1. monoclinic KFeO(SO₄) in Cc: r²SCAN density 3.00 g/cm3, atomisation energy per atom 4.55 eV atom⁻¹